Calculated properties

At the r2SCAN shifted to the HSE06 gap+SOC level, SbAsTe₃ [C2/m] shows a zero-frequency electronic refractive index of 5.92, a clamped-ion dielectric permittivity ε(∞) of 35.0, a refractive index n (λ = 589 nm) of 4.84, an optical anisotropy Δn in the long-wavelength limit of 1.866, a birefringence at 589 nm of 1.636 and a photon energy at which the direct absorption coefficient reaches 1 μm⁻¹ of 0.51 eV.

At the r²SCAN level, Pt₂GeSi [P2₁/m] shows a modulus of rigidity (G) of 67.9 GPa, a Young's modulus E of 180 GPa, a Poisson's ratio of 0.32, a calculated density of 12.9 g/cc, a modulus of hydrostatic compression of 169 GPa and a Ranganathan–Ostoja-Starzewski anisotropy index of 0.28.

According to HSE06, Na₂GaBS₄ [I4̄] has a theoretical band gap Eg of 4.29 eV.

At the r²SCAN level, ScNiRhSn [F-43m] shows an imaginary part of the interband dielectric function at 0.5 eV of 76, an imaginary part of the interband dielectric function at 0.75 eV of 28, an imaginary part of the interband dielectric function at 1 eV of 20, an imaginary part of the interband dielectric function at 1.25 eV of 9.8, an imaginary part of the interband dielectric function at 1.5 eV of 18 and an imaginary part of the interband dielectric function at 2 eV of 14.

At the r²SCAN level, LiFe6Ge5 [R-3m] shows an optical dielectric constant (real part, 633 nm) of 3.6 and an imaginary part of the dielectric function at 633 nm of 23.

According to r²SCAN, Mg₂IrBi [P4/mmm] has a density of states at the Fermi level with spin-orbit coupling of 0.32 per eV per atom.

According to r2SCAN+rVV10, Rb₃NaTh₃S₈ [R3̄m] has a distance to the convex hull of 73 meV atom⁻¹, an E_coh of 5.11 eV per atom, a calculated density of 4.45 g/cc and a formation enthalpy with spin-orbit coupling of -1.956 eV per atom.

At the r²SCAN level, Gd₃Ni₈Al [P6₃/mmc] shows an average Bader volume of Gd of 16.4 Å3, an average Bader volume of Ni of 14.7 Å3 and an average Bader volume of Al of 9.6 Å3.

At the r²SCAN level, YPtIn₅ [P4/mmm] shows a bandwidth of hyperbolic dispersion of 0.00 eV and a ⟨ε2^inter⟩ (800–2500 nm) of 31.

At the r²SCAN level, V₃Mo₂Al [P4/mmm] shows an Al quadrupolar coupling constant CQ (absolute value) of 5.96 MHz and a max. NQR freq. (Al) of 1.79 MHz.

According to r²SCAN, MnFeP₂ [Pmc2₁] has an incompressibility of 148 GPa.

According to HSE06, Sr₅Ca₃Mn₃Ti₅O₂₄ [P1] has a theoretical band gap Eg of 2.26 eV.